crystal	case	method	remark	result
amorphous gallium-zinc oxide (1:2 Ga:Zn)	Zn atom (bonded to 5 O; 3.57 Å from the defect) at interstitial H (charge +1; as a hydroxyl; nearest metals Zn at 2.3 Å, Zn at 2.4 Å, Ga at 2.5 Å, Zn at 2.5 Å and Zn at 2.6 Å)	r2SCAN meta-GGA	such values missed their lab check; a learned potential made the glass; the sign means little, as η is near 1	quadrupole coupling C_Q of ⁶⁷Zn 11.7 MHz; field-gradient asymmetry η 0.93
amorphous oxide with a metal composition of In:Ga:Zn = 1:3:6	Zn atom (bonded to 4 O at 1.95 to 2.03 Å), quenched, defect-free, sample ID 3	r2SCAN with semicore states	such values missed their lab check; a learned potential made the glass	quadrupole coupling C_Q of ⁶⁷Zn 16.3 MHz
amorphous InGaZnO4 of low density (5.24 g/cm³)	Zn atom (bonded to 4 O; 3.95 Å from the defect) at an O vacancy holding two H (charge 0; as two H on metals; the missing O was bonded to 2 Ga and 2 Zn; nearest metals Ga at 1.8 Å, Zn at 2.1 Å, Ga at 2.7 Å, Zn at 2.7 Å and Zn at 3.6 Å)	HSE06 on r2SCAN geometries	such values missed their lab check; a learned potential made the glass; includes a lasting rearrangement of the glass	quadrupole coupling C_Q of ⁶⁷Zn -24.3 MHz
amorphous In-Ga-Zn oxide (In:Ga:Zn = 2:2:1)	Zn atom (bonded to 4 O; to 3 O without the defect; 2.51 Å from the defect) at interstitial H (charge -1; as a hydroxyl; nearest metals In at 2.5 Å, Zn at 2.5 Å, In at 2.9 Å, Zn at 3.0 Å and In at 3.2 Å)	HSE06 on r2SCAN geometries	such values missed their lab check; a learned potential made the glass; metals trap two of the electrons, and in HSE06 such forms are almost never as stable as charge +1; includes a lasting rearrangement of the glass	quadrupole coupling C_Q of ⁶⁷Zn -14.2 MHz